Simulation summary

DFT-r2SCAN run on Y2SiO5 [P21/c], at 300 K finished: phonon frequency at which cumulative κ_lat reaches 50% of the total = 70 1/cm, phonon frequency at which cumulative κ_lat reaches 90% of the total = 264 1/cm
r2SCAN+U run on triclinic MnInCr₂O₆ [P1], at a temperature of 600 K finished: phonon frequency at which cumulative κ_lat reaches 50% of the total = 70 1/cm, phonon frequency at which cumulative κ_lat reaches 90% of the total = 245 1/cm